First-principles data

Crystal, Space group, Case, Functional, Remark, ΔE_sub [eV]
orthorhombic Mg₂NiGa₈, #65, "lead dopant on a gallium site (Pb_{Ga}) (site 2 of 3), 1 in 24", r²SCAN+SOC, doubtful: it includes the strain energy of another functional's geometry, 0.8